Calculated properties

trigonal PtPd₂ (P3̄m1)
functional: r²SCAN
stiffness coefficient c11: 313 GPa
stiffness coefficient c12: 167 GPa
stiffness coefficient c13: 153 GPa
stiffness coefficient c33: 309 GPa
stiffness coefficient c44: 48.5 GPa
stiffness coefficient c14: -22.8 GPa

C6H4F2O (P212121)
functional: r2SCAN+rVV10
stiffness coefficient c44: 9.8 GPa
stiffness coefficient c55: 7.0 GPa
stiffness coefficient c66: 9.4 GPa

monoclinic Cu(HSeO₃)₂·2H₂O (P2₁/c)
functional: r2SCAN+rVV10
stiffness coefficient c46: 2.8 GPa

monoclinic Pt₆PdCr₂ (C2/m)
functional: r²SCAN
stiffness coefficient c44: 118 GPa
stiffness coefficient c55: 94.2 GPa
stiffness coefficient c66: 111 GPa
stiffness coefficient c15: 1.3 GPa
stiffness coefficient c25: -0.3 GPa
stiffness coefficient c35: 9.3 GPa

orthorhombic WCaBa₂N₄ (Fddd)
functional: r²SCAN
stiffness coefficient c44: 37.7 GPa
stiffness coefficient c55: 50.0 GPa
stiffness coefficient c66: 40.7 GPa

orthorhombic GaInCa₂O₅ (Cmc2₁)
functional: r²SCAN
stiffness coefficient c11: 278 GPa
stiffness coefficient c12: 87.4 GPa
stiffness coefficient c13: 62.2 GPa
stiffness coefficient c22: 227 GPa
stiffness coefficient c23: 98.9 GPa
stiffness coefficient c33: 161 GPa

monoclinic InPtCa₂O₆ (P2₁/c)
functional: r²SCAN
stiffness coefficient c44: 76.2 GPa
stiffness coefficient c55: 52.7 GPa
stiffness coefficient c66: 68.8 GPa
stiffness coefficient c15: -1.2 GPa
stiffness coefficient c25: 1.7 GPa
stiffness coefficient c35: -2.6 GPa

η′-Sn₅Cu₆
functional: r²SCAN
stiffness coefficient c46: -0.5 GPa

Rb2Ag2GeS4 (C2/c)
functional: r2SCAN+rVV10
stiffness coefficient c44: 11.1 GPa
stiffness coefficient c55: 12.5 GPa
stiffness coefficient c66: 11.3 GPa
stiffness coefficient c15: 1.1 GPa
stiffness coefficient c25: -1.6 GPa
stiffness coefficient c35: -1.3 GPa

Ac4N2Te2S (C2/m)
functional: r2SCAN+rVV10
stiffness coefficient c11: 82.4 GPa
stiffness coefficient c12: 35.3 GPa
stiffness coefficient c13: 25.8 GPa
stiffness coefficient c22: 104 GPa
stiffness coefficient c23: 38.2 GPa
stiffness coefficient c33: 96.5 GPa

Sr3SiO (Pnma)
functional: r2SCAN+rVV10
stiffness coefficient c11: 96.3 GPa
stiffness coefficient c12: 20.7 GPa
stiffness coefficient c13: 31.5 GPa
stiffness coefficient c22: 104 GPa
stiffness coefficient c23: 30.9 GPa
stiffness coefficient c33: 101 GPa

triclinic Bi₃SbO₇ (P1̄)
functional: r²SCAN
stiffness coefficient c44: 50.9 GPa
stiffness coefficient c55: 62.4 GPa
stiffness coefficient c66: 39.1 GPa
stiffness coefficient c14: 5.5 GPa
stiffness coefficient c15: 0.4 GPa
stiffness coefficient c16: -14.3 GPa

triclinic C₃₀H₃₄Co₂N₄O₈ (P1̄)
functional: r2SCAN+rVV10
stiffness coefficient c44: 7.6 GPa
stiffness coefficient c55: 8.0 GPa
stiffness coefficient c66: 11.5 GPa
stiffness coefficient c14: 3.3 GPa
stiffness coefficient c15: -9.1 GPa
stiffness coefficient c16: -7.7 GPa

monoclinic FeBaGe₂ (C2/m)
functional: r²SCAN
stiffness coefficient c46: -3.9 GPa

C12H24Ca2CoN6O24 (P-1)
functional: r2SCAN+U+rVV10
stiffness coefficient c11: 41.4 GPa
stiffness coefficient c12: 19.5 GPa
stiffness coefficient c13: 18.0 GPa
stiffness coefficient c22: 33.0 GPa
stiffness coefficient c23: 14.8 GPa
stiffness coefficient c33: 82.8 GPa

orthorhombic Cu₂Y₂Ge₃ (Cmcm)
functional: r²SCAN
stiffness coefficient c44: 65.2 GPa
stiffness coefficient c55: 85.0 GPa
stiffness coefficient c66: 63.9 GPa

hexagonal SnZr₄C₂Sb (P6̄m2)
functional: r²SCAN
stiffness coefficient c11: 198 GPa
stiffness coefficient c12: 108 GPa
stiffness coefficient c13: 100 GPa
stiffness coefficient c33: 241 GPa
stiffness coefficient c44: 98.7 GPa

NaVO2(IO3)2·H2O (P21)
functional: r2SCAN+rVV10
stiffness coefficient c11: 68.0 GPa
stiffness coefficient c12: 23.1 GPa
stiffness coefficient c13: 16.1 GPa
stiffness coefficient c22: 39.6 GPa
stiffness coefficient c23: 30.4 GPa
stiffness coefficient c33: 60.2 GPa

trigonal Mo₂AlCsO₈ (P3̄m1)
functional: r²SCAN
stiffness coefficient c11: 127 GPa
stiffness coefficient c12: 51.9 GPa
stiffness coefficient c13: 15.6 GPa
stiffness coefficient c33: 25.3 GPa
stiffness coefficient c44: 22.2 GPa
stiffness coefficient c14: -1.3 GPa

AuV2Te6 (C2/m)
functional: r2SCAN+rVV10
stiffness coefficient c11: 62.2 GPa
stiffness coefficient c12: 35.9 GPa
stiffness coefficient c13: 14.7 GPa
stiffness coefficient c22: 84.6 GPa
stiffness coefficient c23: 13.7 GPa
stiffness coefficient c33: 90.8 GPa

double perovskite CaBa₂TeO₆
functional: r²SCAN
stiffness coefficient c11: 230 GPa
stiffness coefficient c12: 61.7 GPa
stiffness coefficient c44: 64.6 GPa

monoclinic CuYCaSe₃ (P2₁/m)
functional: r²SCAN
stiffness coefficient c46: 2.2 GPa

La3Ga4Si2 (C2/m)
functional: r²SCAN
stiffness coefficient c44: 68.3 GPa
stiffness coefficient c55: 54.4 GPa
stiffness coefficient c66: 67.6 GPa
stiffness coefficient c15: -18.8 GPa
stiffness coefficient c25: 1.9 GPa
stiffness coefficient c35: -12.7 GPa

orthorhombic ZnSr₂AsP (Cmc2₁)
functional: r2SCAN+rVV10
stiffness coefficient c44: 26.5 GPa
stiffness coefficient c55: 39.6 GPa
stiffness coefficient c66: 39.9 GPa